GGA-PBEsol predicts that Nb3C2 (space group C2/m, monoclinic) has an average volume per atom of 12.7 Å³ per atom.